Calculated properties

an anatase cell of 8 TiO2 units with 1 Sc and 1 Sb occupying Ti positions (lowest-energy configuration found, zero stress, space group Cm, ideal anatase axes with a ≤ b) was studied in DFT (LDA) (remark: the same calculation in r2SCAN+rVV10 missed its lab check; the cell is polar, so this may be a frozen ferroelectric's response), where its wavenumber of the soft transverse optical phonon polarised along a equals 57 1/cm, its ω_soft (E ∥ b) equals 56 1/cm, its soft-mode frequency ω_s in the c direction equals 328 1/cm, its ratio of the soft-mode dielectric strength to the ionic permittivity along a equals 0.29, its soft-mode share of the b-axis lattice permittivity equals 0.16 and its fraction of the c-axis ionic permittivity due to the soft mode equals 0.11.

rutile-type TiO2 with 1 substitutional Al on the Ti sublattice and 1 interstitial H per 8-formula-unit cell (most stable configuration found, (101)-oriented film pseudomorphic on IrO2, P1 symmetry, axes of the ideal rutile cell) was studied in DFT-PBEsol (remark: the same calculation in r2SCAN+rVV10 missed its lab check; for one orientation of the dopants; the cell is polar, so this may be a frozen ferroelectric's response; r2SCAN+rVV10 missed a lab check of how strain shifts anatase's soft mode; undoped rutile TiO2 comes out much too soft), where its wavenumber of the soft transverse optical phonon polarised along a equals 40 1/cm, its ω_soft (E ∥ b) equals 40 1/cm, its soft-mode frequency ω_s in the c direction equals 96 1/cm, its ratio of the soft-mode dielectric strength to the ionic permittivity along a equals 0.43, its soft-mode share of the b-axis lattice permittivity equals 0.34 and its fraction of the c-axis ionic permittivity due to the soft mode equals 0.56.

Within DFT-PBEsol, anatase-phase TiO2 in which silicon replaces 4 of the titanium atoms in 8 formula units (one SQS realization, zero-stress geometry, s.g. P2221, axes in the parent anatase setting with a ≤ b) (remark: the same calculation in r2SCAN+rVV10 missed its lab check) is found to have a wavenumber of the soft transverse optical phonon polarised along a of 319 1/cm, an ω_soft (E ∥ b) of 319 1/cm, a soft-mode frequency ω_s in the c direction of 262 1/cm, a ratio of the soft-mode dielectric strength to the ionic permittivity along a of 0.10, a soft-mode share of the b-axis lattice permittivity of 0.10 and a fraction of the c-axis ionic permittivity due to the soft mode of 0.13.

perovskite-type CaTiO3 ((001) film biaxially strained by -3%, Pm structure, pseudo-cubic cell with a ≤ b) was studied in DFT (LDA) (remark: the same calculation in r2SCAN+rVV10 missed its lab check; the cell is polar, so this may be a frozen ferroelectric's response; r2SCAN+rVV10 missed a lab check of how strain shifts anatase's soft mode), where its wavenumber of the soft transverse optical phonon polarised along a equals 225 1/cm, its ω_soft (E ∥ b) equals 168 1/cm, its soft-mode frequency ω_s in the c direction equals 136 1/cm, its ratio of the soft-mode dielectric strength to the ionic permittivity along a equals 0.53, its soft-mode share of the b-axis lattice permittivity equals 0.12 and its fraction of the c-axis ionic permittivity due to the soft mode equals 0.35.

Within r²SCAN+rVV10, rutile TiO2 with 1 Ti replaced by In and 1 O by F in a supercell of 8 formula units (stress-free Cm structure, most stable atomic arrangement found, ideal rutile cell setting (a ≤ b)) (remark: this method missed its lab check; undoped rutile TiO2 comes out much too soft) is found to have a wavenumber of the soft transverse optical phonon polarised along a of 50 1/cm, an ω_soft (E ∥ b) of 50 1/cm, a soft-mode frequency ω_s in the c direction of 203 1/cm, a ratio of the soft-mode dielectric strength to the ionic permittivity along a of 0.37, a soft-mode share of the b-axis lattice permittivity of 0.37 and a fraction of the c-axis ionic permittivity due to the soft mode of 0.18.

a rocksalt MgO/BeO (110) superlattice (repeat unit of 4 then 2 cation layers, unstressed, symmetry P21, pseudocubic cell with b ≥ a) was studied in DFT (LDA) (remark: the same calculation in r2SCAN+rVV10 missed its lab check), where its wavenumber of the soft transverse optical phonon polarised along a equals 175 1/cm, its ω_soft (E ∥ b) equals 307 1/cm, its soft-mode frequency ω_s in the c direction equals 249 1/cm, its ratio of the soft-mode dielectric strength to the ionic permittivity along a equals 0.44, its soft-mode share of the b-axis lattice permittivity equals 0.14 and its fraction of the c-axis ionic permittivity due to the soft mode equals 0.26.

Within r²SCAN+rVV10, anatase TiO2 with 3 Te for Ti in 8 formula units (one quasi-random cell, stress-free, space group P1, the ideal anatase cell's axes a ≤ b) (remark: this method missed its lab check; the anatase cell is partly reconstructed; the cell is polar, so this may be a frozen ferroelectric's response) is found to have a wavenumber of the soft transverse optical phonon polarised along a of 193 1/cm, an ω_soft (E ∥ b) of 196 1/cm, a soft-mode frequency ω_s in the c direction of 53 1/cm, a ratio of the soft-mode dielectric strength to the ionic permittivity along a of 0.07, a soft-mode share of the b-axis lattice permittivity of 0.11 and a fraction of the c-axis ionic permittivity due to the soft mode of 0.25.

Within DFT (LDA), a (111) superlattice of perovskite SrTiO3 and SrZrO3 (1 and 1 cation planes in turn, stress-free, space group P21/c, pseudocubic axes a ≤ b ≤ c) (remark: the same calculation in r2SCAN+rVV10 missed its lab check; omits the quantum motion that keeps real SrTiO3 non-polar) is found to have a wavenumber of the soft transverse optical phonon polarised along a of 132 1/cm, an ω_soft (E ∥ b) of 133 1/cm, a soft-mode frequency ω_s in the c direction of 133 1/cm, a ratio of the soft-mode dielectric strength to the ionic permittivity along a of 0.22, a soft-mode share of the b-axis lattice permittivity of 0.15 and a fraction of the c-axis ionic permittivity due to the soft mode of 0.15.

Within r²SCAN+rVV10, perovskite SrTiO3:Ba (3 Ba_Sr per 4 f.u.) (lowest arrangement found, (111) film at +2% biaxial strain, space group Pm, pseudocubic axes a ≤ b ≤ c) (remark: this method missed its lab check; for one orientation of the dopants; the cell is polar, so this may be a frozen ferroelectric's response; r2SCAN+rVV10 missed a lab check of how strain shifts anatase's soft mode; omits the quantum motion that keeps real SrTiO3 non-polar) is found to have a wavenumber of the soft transverse optical phonon polarised along a of 158 1/cm, an ω_soft (E ∥ b) of 151 1/cm, a soft-mode frequency ω_s in the c direction of 151 1/cm, a ratio of the soft-mode dielectric strength to the ionic permittivity along a of 0.13, a soft-mode share of the b-axis lattice permittivity of 0.15 and a fraction of the c-axis ionic permittivity due to the soft mode of 0.15.

perovskite-type SrTiO3 ((001) film coherently strained to LaNiO3, space group I4cm, pseudocubic axes with a ≤ b) was studied in DFT (LDA) (remark: the same calculation in r2SCAN+rVV10 missed its lab check; the cell is polar, so this may be a frozen ferroelectric's response; r2SCAN+rVV10 missed a lab check of how strain shifts anatase's soft mode; omits the quantum motion that keeps real SrTiO3 non-polar), where its wavenumber of the soft transverse optical phonon polarised along a equals 155 1/cm, its ω_soft (E ∥ b) equals 155 1/cm, its soft-mode frequency ω_s in the c direction equals 165 1/cm, its ratio of the soft-mode dielectric strength to the ionic permittivity along a equals 0.14, its soft-mode share of the b-axis lattice permittivity equals 0.14 and its fraction of the c-axis ionic permittivity due to the soft mode equals 0.56.

perovskite LaScO3 ((110) film at 0% biaxial strain, space group P-1, pseudocubic axes a ≤ b) was studied in DFT (LDA) (remark: the same calculation in r2SCAN+rVV10 missed its lab check; r2SCAN+rVV10 missed a lab check of how strain shifts anatase's soft mode), where its wavenumber of the soft transverse optical phonon polarised along a equals 139 1/cm, its ω_soft (E ∥ b) equals 161 1/cm, its soft-mode frequency ω_s in the c direction equals 161 1/cm, its ratio of the soft-mode dielectric strength to the ionic permittivity along a equals 0.60, its soft-mode share of the b-axis lattice permittivity equals 0.29 and its fraction of the c-axis ionic permittivity due to the soft mode equals 0.28.

Ga/Sb co-substituted rutile TiO2 (2 Ga and 2 Sb per 8 f.u., each replacing one Ti) (lowest arrangement found, stress-free, space group Cmmm, the ideal rutile cell's axes a ≤ b) was studied in r²SCAN+rVV10 (remark: this method missed its lab check; undoped rutile TiO2 comes out much too soft), where its wavenumber of the soft transverse optical phonon polarised along a equals 166 1/cm, its ω_soft (E ∥ b) equals 166 1/cm, its soft-mode frequency ω_s in the c direction equals 118 1/cm, its ratio of the soft-mode dielectric strength to the ionic permittivity along a equals 0.11, its soft-mode share of the b-axis lattice permittivity equals 0.11 and its fraction of the c-axis ionic permittivity due to the soft mode equals 0.70.